crystal	symmetry	functional	remark	ΔH_mix relative to ZrRuSi (P-62m) and ZrRuV (P-62m) [meV/atom]
Zr3Ru3V2Si	P-6	PBE	doubtful: the cell and its end members may not have kept one structure	26.90